Calculated properties

r2SCAN+rVV10 gives a free-standing (112) film of 8 cation layers cut from tetragonal (P42/nmc) ZrO2 (indexed on a 3.6 × 3.6 × 5.2 Å cell, at +1.5% biaxial strain, bare) (remark: not checked against measurements) a σ_xx of the identically strained bulk (x ∥ 5.16 Å in-plane lattice vector, tensile > 0) of 6.50 GPa, a bulk stress σ_yy at the same strain (y in-plane and perpendicular to the 5.16 Å cell edge, tension positive) of 1.47 GPa and an absolute value of the bulk shear stress τ_xy at the film's strain (x along the 5.16 Å lattice vector, z along the film normal) of 0.05 GPa.